Calculated properties

r2SCAN run on Sr3WP4 (Pbca) finished: average volume per atom = 27.6 Å³/atom
HSE06 with spin-orbit coupling run on cubic NiSnTe (P213) finished: E_g (HSE06+SOC) = 0.00 eV
r2SCAN run on cubic LiPdH3 (Pm-3m) finished: K_0 = 93 GPa
r2SCAN run on orthorhombic La2Fe4AlSi3 (Amm2) (remark: the magnetic order is undecided) finished: largest atom-resolved magnetic moment = 2.62 μ_B, spontaneous magnetization = 0.00 T, magnitude of the spin polarisation of the Fermi-level density of states = 0.00 %, energy gain of the FM state over the most stable alternative spin configuration = -4 meV per magnetic atom
r2SCAN run on SrCoPdAs2 (I-4m2) finished: largest atom-resolved magnetic moment = 1.77 μ_B, spontaneous magnetization = 0.00 T, magnitude of the spin polarisation of the Fermi-level density of states = 0.00 %, energy gain of the FM state over the most stable alternative spin configuration = -5 meV per magnetic atom
r2SCAN+rVV10 run on trigonal CuAsTeSe (P3m1) finished: net spin moment = 0.00 μ_B/atom
r2SCAN run on ScB2C2 (Pbam) finished: ρ = 3.26 g/cm3, decomposition energy (negative if stable) = 4 meV atom⁻¹, cohesive energy per atom = 6.87 eV/atom, DOS at the Fermi level = 0.18 per eV per atom [observed: density 3.35 g/cm³ (from unit cell)]
r2SCAN run on Sc2MoO6 (Pbcn), no spin finished: calculated E_g^dir = 2.54 eV
r2SCAN run on tetragonal Zr2O2Te (I4/mmm) finished: calculated bandgap energy = 0.00 eV
r2SCAN+rVV10 run on GeMoSe5 (P-1) finished: calculated bandgap energy = 1.08 eV
G0W0 with the Bethe-Salpeter equation (from r2SCAN) run on monoclinic CaThNb2O8 (C2) (remark: estimated for the indirect exciton, with the direct one at 5.01 eV) finished: calculated G0W0+BSE optical gap = 4.85 eV
r2SCAN run on trigonal TiTa2Co9 (10-10) (P-3m1) finished: work function Φ = 4.43 eV
r2SCAN+U run on monoclinic GaMo2O6 (Pc) finished: ρ = 6.05 g/cm3, decomposition energy (negative if stable) = 19 meV atom⁻¹
r2SCAN run on orthorhombic YWN3 (Pbca), spin polarisation off finished: ρ = 6.84 g/cm3, cohesive energy per atom = 6.50 eV/atom
r2SCAN run on orthorhombic BiVO4 (Ama2) finished: ρ = 5.04 g/cm3, decomposition energy (negative if stable) = 155 meV atom⁻¹ [observed: BiVO4 (pucherite, Pbcn): density 6.57 g/cm³ (calculated from X-ray cell)]
r2SCAN run on orthorhombic ScTi2N2 (Immm) finished: net spin moment = 0.00 μ_B/atom